DFT results

Within r²SCAN+SOC, SrLaIn (space group #194) is found to have a formation energy from the elements of -0.51 eV per atom.

Ti6CON (space group #102) was studied in vdW-DF-C09 (remark: doubtful: it includes the strain energy of another functional's geometry), where its formation energy from the elements equals -1.54 eV per atom.

Within r²SCAN+D3(BJ)-ATM, Mo5S6Se4 (space group Cm) (remark: doubtful: it includes the strain energy of another functional's geometry) is found to have a formation energy from the elements of -0.94 eV per atom.

Within MS-B86bl, Na2MgIrO4 (space group #10) (remark: doubtful: it includes the strain energy of another functional's geometry) is found to have a formation energy from the elements of -1.45 eV per atom.

BaSiTe3 (space group #2) was studied in GGA-PBEsol, where its formation energy from the elements equals -0.70 eV per atom.

Within GGA-PBEsol, Ti4WCo3 (space group P4/mmm) is found to have a formation energy from the elements of -0.30 eV per atom.

Na2PdH4 (space group #139) was studied in DFT-LDA (remark: doubtful: it includes the strain energy of another functional's geometry), where its formation energy from the elements equals -0.34 eV per atom.

Cs2Li2CdHgSe4 (space group #21) was studied in N12, where its formation energy from the elements equals -0.87 eV per atom.